First-principles data

Q: What does r2SCAN+rVV10 give for C<sub>4</sub>H<sub>4</sub>BrN<sub>2</sub>NaO<sub>3</sub> (C2/c)?
A: The electron density of states mass is 10 m_e, the effective density of conduction states at 300 K is 8.1e+20 per cm³, the distance to the next conduction band is 0.00 eV, the hole mass is 15 m_e, the hole density of states mass is 10 m_e and the effective density of valence states at 300 K is 8.1e+20 per cm³.